Compound; System; Method; Remark; Result
the reaction CH2C(O)CHC(CH)O* → CH2C(O)CHC(C)O* + H* on Mo(321); -; rev-vdW-DF2; this method missed its lab check; activation barrier relative to the adsorbed reactant 0.30 eV
cleavage of adsorbed CH3NC(CH3)(O)NCH3 into a surface-bound N,N'-dimethylacetamidinate ligand and one oxygen adatom on Ru(10-11); Me-amd: N,N'-dimethylacetamidinate; r2SCAN+rVV10//rev-vdW-DF2; the same calculation in rev-vdW-DF2 missed its lab check; activation barrier relative to the adsorbed reactant 0.45 eV
CH2NC* → CH2* + CN* on W(110); -; r2SCAN+rVV10//rev-vdW-DF2; the same calculation in rev-vdW-DF2 missed its lab check; activation barrier relative to the adsorbed reactant 0.59 eV
the reaction Rh(cyclo[CH2CH2CHCHCH2CHCHCH])(EtCp)* → Rh(EtCp)* + cyclo[CH2CH2CHCHCH2CHCHCH]* on Rh(211); -; r2SCAN+rVV10//rev-vdW-DF2; "the same calculation in rev-vdW-DF2 missed its lab check; close to its periodic image, so may depend on the cell's size; the barrier may be far too high, as the path may not begin at the reactant's lowest pose; the slab's lower magnetic state isn't used"; activation barrier relative to the adsorbed reactant 0.85 eV
SiHCl3* dissociation into SiCl3* and H* on the Si-terminated (112) surface of tetragonal MoSi2 with 12.1 preadsorbed O atoms per nm²; surface cell area 1.24 nm²; r2SCAN+rVV10//rev-vdW-DF2; "the same calculation in rev-vdW-DF2 missed its lab check on clean surfaces' barriers; the surface itself rearranges; the layer has a lower arrangement that the search missed; may include a further rebuilding of the surface; only an estimate, as no saddle converged"; activation barrier relative to the adsorbed reactant 0.92 eV
the reaction Ti(NH2)CpCl2* → Ti(NH2)CpCl* + Cl* on N/Ti-terminated TiN(100); -; rev-vdW-DF2; this method missed its lab check; activation barrier relative to the adsorbed reactant 0.15 eV
the reaction SiH* → H* + Si* on Si-terminated CoSi2(111); -; r2SCAN+rVV10//rev-vdW-DF2; the same calculation in rev-vdW-DF2 missed its lab check; activation barrier relative to the adsorbed reactant 1.20 eV
elementary step cyclo[CH2CH2CH2CH2CH2CH2CHCH]* → cyclo[CH2CH2CH2CHCH2CH2CHCH]* + H* on the Cu(111) surface; -; r2SCAN+rVV10//rev-vdW-DF2; the same calculation in rev-vdW-DF2 missed its lab check; "activation barrier relative to the adsorbed reactant 1.62 eV; transition-state level on the energy profile, with the gas-phase reactant as zero 0.52 eV"
SiCl3CH3* → SiCl2CH3* + Cl* on Ir(111); -; RPBE//rev-vdW-DF2; the reactant is unbound in this method, so this means little; activation barrier relative to the adsorbed reactant 0.84 eV
the reaction AlCl2* → AlCl* + Cl* on Al-terminated Al3Ti(110); -; optB88-vdW//rev-vdW-DF2; the same calculation in rev-vdW-DF2 missed its lab check; activation barrier relative to the adsorbed reactant 0.36 eV